Simulation summary

With RPBE-D3//r2SCAN+rVV10, we obtain for AlMe2Cl adsorbed on α-cristobalite SiO2(101) with 4.9 Cl per nm² (coverage 0.61 per nm², reacted: split into AlCH3Cl2 (with Cl from the surface, on Cl) and CH3 (on Si), 1 Al-C bond opened) (remark: not checked against measurements; counts from the monomer, though the vapour can be largely dimers; other products may be lower) a reactive adsorption energy from the gas (negative if exothermic) of -1.20 eV.
With HSE06-D3//r2SCAN+rVV10, we obtain for Cl2 adsorbed on H-terminated Si(110), with one H on each top Si atom (coverage 0.80 per nm², reacted: split into 2 × Cl (on Si), 1 Cl-Cl bond opened) (remark: not checked against measurements; other products may be lower) a reactive adsorption energy from the gas (negative if exothermic) of -3.13 eV.
Calculations on F2 adsorbed on amorphous Al2O3 with 7.2 F per nm² (coverage 0.90 per nm², reacted: split into 2 × F (on Al), 1 F-F bond opened) with r2SCAN+rVV10 (remark: not checked against measurements; one small patch, and a learned potential made the glass; the surface is metastable, as it has a lower form; other products may be lower) yield a reactive adsorption energy from the gas (negative if exothermic) of -3.43 eV.
With RPBE-D3//r2SCAN+rVV10, we obtain for bare m-HfO2(-111) with adsorbed Cl2 (coverage 0.76 per nm², reacted: split into Cl (on O) and Cl (on Hf), 1 Cl-Cl bond opened) (remark: not checked against measurements; other products may be lower) a reactive adsorption energy from the gas (negative if exothermic) of -0.98 eV.
Calculations on H2O2 on O-precovered Mo(110) (half monolayer, threefold hollows, 2×1 periodicity) (coverage 0.89 per nm², reacted: split into 2 × OH (on Mo), 1 O-O bond opened) with RPBE (remark: not checked against measurements; other products may be lower) yield a reactive adsorption energy from the gas (negative if exothermic) of -4.87 eV.
With r2SCAN+rVV10, we obtain for SiH2(NHtBu)2 adsorbed on hydroxylated anatase TiO2(001), with 4.7 terminal OH per nm² (coverage 0.39 per nm², reacted: its Si on 1 O, rearranged, and in the adsorbate 1 Si-H bond opened and 1 N-H bond formed) (remark: not checked against measurements; electrons probably enter the slab's conduction band, so it's sensitive to the cell and method; the real surface's reconstruction is left out; other products may be lower) a reactive adsorption energy from the gas (negative if exothermic) of -1.68 eV.
With HSE06-D3//r2SCAN+rVV10, we obtain for AlMe3 adsorbed on GaN(0001), with three F for every four top Ga atoms (coverage 0.95 per nm², reacted: split into AlC2H6 (on F and Ga) and CH3 (on Ga), 1 Al-C bond opened) (remark: not checked against measurements; the slab has an unscreened polarization field; counts from the monomer, though the vapour can be largely dimers; other products may be lower) a reactive adsorption energy from the gas (negative if exothermic) of -4.88 eV.
With r2SCAN+rVV10, we obtain for SiH3Cl on the bare TiN(100) surface (coverage 0.86 per nm², reacted: split into SiH3 (on N and Ti) and Cl (on Ti), 1 Si-Cl bond opened) (remark: this method missed its lab check; other products may be lower) a reactive adsorption energy from the gas (negative if exothermic) of -1.55 eV.